With r²SCAN+rVV10//rev-vdW-DF2, we obtain for CH3CC* + O* -> CH2CC* + OH* on Mo (321) (remark: not checked against measurements) a reaction energy E_rxn, non-interacting separate adsorbates of 0.54 eV.
Calculations on the transfer of one oxygen atom from adsorbed MoOCl4 to the Mo/N-terminated β-Mo2N(001) surface to leave adsorbed MoCl4 with r²SCAN+rVV10//rev-vdW-DF2 (remark: this method puts whole depositions too far uphill; may include the slab's own magnetism) yield a reaction energy E_rxn, non-interacting separate adsorbates of -0.52 eV.
With RPBE//rev-vdW-DF2, we obtain for the surface reaction SiCl2I* → SiClI* + Cl* on the Si-terminated PtSi(011) surface (axes b < a < c) (remark: not checked against measurements) a reaction energy E_rxn, non-interacting separate adsorbates of -0.20 eV.
With rev-vdW-DF2, we obtain for CH2OH* dissociation to HCHO* + H* at the (111) surface of rhodium (remark: not checked against measurements) a reaction energy E_rxn, non-interacting separate adsorbates of -0.22 eV.
With optB88-vdW//rev-vdW-DF2, we obtain for the reaction CH3NH2* → CH2NH2* + H* on Si-terminated ZrSi2(021) (axes c < a < b) (remark: not checked against measurements) a reaction energy E_rxn, non-interacting separate adsorbates of -0.62 eV.
Calculations on *Rh(CH2CHCH2)(CO)2 → *Rh(CH2CHCH)(CO)2 + *H on the Al/Rh-terminated RhAl(110) facet with optB88-vdW//rev-vdW-DF2 (remark: this method puts whole depositions too far uphill) yield a reaction energy E_rxn, non-interacting separate adsorbates of 0.15 eV.
With RPBE//rev-vdW-DF2, we obtain for the reaction MoH2* → MoH* + H* on Si-terminated hexagonal MoSi2(10-11) (remark: this method puts whole depositions too far uphill; the surface itself rearranges; an adsorbed atom has sunk below the surface) a reaction energy E_rxn, non-interacting separate adsorbates of -0.14 eV.
With RPBE//rev-vdW-DF2, we obtain for the surface step cyclo[C(CH2CH3)CH2CH2CH2CH2]* → cyclo[C(CH2CH3)CH2CH2CH2CH]* + H* on the Ru/Si-terminated CsCl-type RuSi(110) surface (remark: not checked against measurements) a reaction energy E_rxn, non-interacting separate adsorbates of 0.03 eV.
Calculations on the reaction CH3CHCHC* → CH2CHCHC* + H* on Si-terminated Mo3Si(110) with optB88-vdW//rev-vdW-DF2 (remark: not checked against measurements) yield a reaction energy E_rxn, non-interacting separate adsorbates of 0.56 eV.
With rev-vdW-DF2, we obtain for Co(PF3)3* → Co(PF3)2* + PF3* on Al/Co-terminated CoAl(110) (remark: this method puts whole depositions too far uphill) a reaction energy E_rxn, non-interacting separate adsorbates of -0.65 eV.
Calculations on the reaction cyclo[CH(SiH)CHCHCHCH]* → cyclo[CH(Si)CHCHCHCH]* + H* on Ni/Si-terminated NiSi(010) (axes b < a < c) with r²SCAN+rVV10//rev-vdW-DF2 (remark: not checked against measurements) yield a reaction energy E_rxn, non-interacting separate adsorbates of 0.43 eV.
With r²SCAN+rVV10, we obtain for the reaction O-H* + Hf(NMe2)4 → O-Hf(NMe2)3* + HNMe2 (Hf(NMe2)4 = tetrakis(dimethylamido)hafnium) at a full inhibitor layer of ethanol (bound by EtOH + OH* → C2H5O* + H2O; 5.9 per nm²), less one molecule per cell, on a-HfO2 with a surface OH coverage of 6.7 per nm² (simulation cell cross-section 1.19 nm²) (remark: not checked against measurements; one patch of a glass that a learned potential made; the separated products may be too high) an energy of the separated products relative to the separated reactants of -0.07 eV.
With rev-vdW-DF2, we obtain for CH3C(CH)(CH3)NH2* dissociation to CH3C(C)(CH3)NH2* + H* at the (111) surface of iridium (remark: not checked against measurements) a reaction energy E_rxn, non-interacting separate adsorbates of -0.16 eV.
With rev-vdW-DF2, we obtain for the reaction H2* → 2 H* on Si-terminated TiSi(210) (axes b < c < a) (remark: not checked against measurements) a reaction energy E_rxn, non-interacting separate adsorbates of -0.11 eV.
Calculations on F atom transfer from adsorbed SiCl3F to the Si-terminated NbSi2(10-12) surface, leaving SiCl3* with optB88-vdW//rev-vdW-DF2 (remark: not checked against measurements) yield a reaction energy E_rxn, non-interacting separate adsorbates of -0.44 eV.
With rev-vdW-DF2, we obtain for the reaction CH2CCHCCH* → CH2CCHC* + CH* on Al-terminated θ-CuAl2(001) (remark: not checked against measurements; the surface itself rearranges) a reaction energy E_rxn, non-interacting separate adsorbates of -0.34 eV.
With rev-vdW-DF2 on r²SCAN+rVV10 geometries, we obtain for the reaction Si-CH3 + HCl → Si-Cl + CH4 of one molecule with one Si-CH3 bond in organosilicate glass (SiCOH) with one methyl group to three Si (modelled as Si30C10O55H30) (at one 1.84 Å bond picked for a low transition state, with the attacked Si bonded to 3 O and 1 C, and the leaving C to 3 H and 1 Si at angles of 110°, 111° and 112° to the bond) (remark: the same calculation in r2SCAN+rVV10 missed its lab check on reaction energies; the glass is a bond-switching model) a ΔEr (free gas + empty glass → reacted glass + free gaseous byproduct, < 0 if favorable) of -0.93 eV.
With r²SCAN+rVV10, we obtain for the ligand transfer F* + Zn(C2H5)2 → C2H5* + ZnF(C2H5), which hands C2H5 to a top Zn atom (originally bonded to 4 F and 1 O) on fluorinated (10-10) facet of wurtzite-phase ZnO carrying 11.9 F per square nanometre (1.34 nm^2 surface supercell) (remark: not checked against measurements; other bonds change too; the surface is metastable, as it has a lower form) a net reaction energy including product desorption, relative to the separated reactants of 0.31 eV, an energy of reaction from the isolated reactants to the adsorbed products, without desorption of -0.64 eV and an energy of the desorbed gaseous product relative to its adsorbed state of 0.95 eV.
Calculations on the reaction CCHCCHO* + O* → CCHCCO* + OH* on Ru(10-15) with RPBE//rev-vdW-DF2 (remark: not checked against measurements) yield a reaction energy E_rxn, non-interacting separate adsorbates of 0.43 eV.
With r²SCAN+rVV10//rev-vdW-DF2, we obtain for the reaction Al(CH3)3* + IrCl(CO)3* → Al(CH3)3Cl* + Ir(CO)3* on the Al/Ir-terminated IrAl(110) surface (remark: this method puts whole depositions too far uphill; a bond is so stretched that an adsorbate may be little more than its pieces) a reaction energy E_rxn, non-interacting separate adsorbates of -0.10 eV.
Calculations on the reaction MoO2Cl2 → MoO2Cl* + Cl* on amorphous WO3 with an OH density of 4.1 nm⁻², as a model of native W oxide (simulation cell cross-section 1.46 nm²) with HSE06-D3(BJ)//r²SCAN+rVV10 (remark: not checked against measurements; one patch of a glass that a learned potential made) yield an energy of the adsorbed products relative to the separated reactants of -0.56 eV.
Calculations on the reaction cyclo[C(CH3)(SiH3)CHCHCHCH]* → (MeCp)* + SiH3* on Sc/Si-terminated ScSi(010) (axes c < a < b) with r²SCAN+rVV10//rev-vdW-DF2 (remark: not checked against measurements; the program warned about an electronic state) yield a reaction energy E_rxn, non-interacting separate adsorbates of -1.26 eV.
With r²SCAN+rVV10, we obtain for the reaction AsH* → As* + H* (decomposition of an adsorbed fragment; the group's H moves to a surface Ge atom that is two bonds from its site) bridging the two atoms of one dimer (Ge and Ge) on otherwise clean Si(001)-2×1, with its top layer of Ge (slab area 2.36 nm² per cell) (remark: not checked against measurements) a reaction energy of 0.22 eV.
With rev-vdW-DF2//r²SCAN+rVV10, we obtain for the etch step H(g) → H (on its neighbour Si), with the surface's Si-Si parted (the first reaction of H• near the Ge-Si back bond of (*Si)2(*SiH)GeH; Ge in place of the reacting Si atom) on mono-H-terminated Si(100)-(2×1) (one H bonded to each dimer atom) (1.18 nm^2 surface supercell) (remark: not checked against measurements) an energy of reaction, separated reactants to product of -1.12 eV.